TlC₄F in P1, triclinic
functional: r²SCAN+rVV10
density: 5.53 g/cm³
cohesive energy: 6.25 eV/atom
states at Fermi level: 0.004 per eV per atom

CsI in F4̄3m, cubic
functional: DFT-PBE
density: 2.58 g/cm³
energy above competing phases: 89 meV/atom
cohesive energy: 2.50 eV/atom
experimental value: CsI (Pm-3m): cohesive energy 128.3 kcal/mol (298 K); CsI (cubic, Pm-3m): density 4.51 g/cm³ (298 K)

BaEu2SiO5 in I4/mcm
functional: DFT-PBE
density: 6.76 g/cm³
cohesive energy: 5.77 eV/atom

Zn3CoO4 in P3m1
functional: DFT-r2SCAN
density: 5.63 g/cm³
energy above competing phases: 32 meV/atom
cohesive energy: 4.06 eV/atom

CoScAc2O6 in Fm-3m
functional: r²SCAN+U
density: 8.72 g/cm³
energy above competing phases: -8 meV/atom

TiNiSi-type MnCoSi
functional: DFT-PBE
density: 6.59 g/cm³
energy above competing phases: 14 meV/atom
cohesive energy: 4.93 eV/atom
states at Fermi level: 0.68 per eV per atom

CaPbLa₂O₆ in P2₁/c, monoclinic
functional: DFT-r2SCAN
density: 6.87 g/cm³
energy above competing phases: 10 meV/atom
cohesive energy: 5.82 eV/atom

Na2AgAuS2 in C2/c
functional: DFT-PBEsol
density: 5.12 g/cm³

TbMn₆GaGe₅ in P6̄m2, hexagonal
functional: DFT-r2SCAN
density: 7.66 g/cm³
energy above competing phases: 65 meV/atom
states at Fermi level: 0.49 per eV per atom

rock-salt YS in Fm-3m
functional: DFT-r2SCAN
density: 4.76 g/cm³
energy above competing phases: -28 meV/atom
cohesive energy: 5.80 eV/atom
states at Fermi level: 0.45 per eV per atom
experimental value: density 4.95 g/cm³

Mg₂PtO₄ in Pbam, orthorhombic
functional: DFT-r2SCAN
density: 7.15 g/cm³
cohesive energy: 4.89 eV/atom

SrReO3 in Pm-3m
functional: DFT-r2SCAN
density: 8.50 g/cm³
energy above competing phases: 73 meV/atom
cohesive energy: 5.87 eV/atom